{"formula": "HZO (HfZrO4)", "sg": "Pc", "case": "(W(Hf)–La(Hf)) defect complex, polar orthorhombic phase, Hf and Zr in alternate (001) planes, charge -1, spin 1, about C1 symmetry, nucleus: Hf with 7 O at 2.04 to 2.24 Å, 3.48 Å from the atom with the most spin", "xc": "DD-PBE0 on HSE06 geometries", "remark": "hardly checked against measurements for such a metal; the isotropic part lacks core polarization", "isotropic component of the ¹⁷⁷Hf hyperfine tensor [MHz]": 7.57, "¹⁷⁷Hf anisotropic hyperfine parameter b (A∥ = a + 2b) [MHz]": 0.37}
{"formula": "m-hafnia", "case": "(Cu(i)–In(Hf)) defect complex, charge -1, spin 1/2, about C1 symmetry, nucleus: Hf with 7 O at 2.08 to 2.30 Å and 1 Cu at 2.58 Å, 2.58 Å from the atom with the most spin", "xc": "DD-PBE0 on HSE06 geometries", "remark": "hardly checked against measurements for such a metal; this charge is never the stable one; the orbital term is left out, and may be large; the isotropic part lacks core polarization", "isotropic component of the ¹⁷⁷Hf hyperfine tensor [MHz]": 32.6, "¹⁷⁷Hf anisotropic hyperfine parameter b (A∥ = a + 2b) [MHz]": 8.78}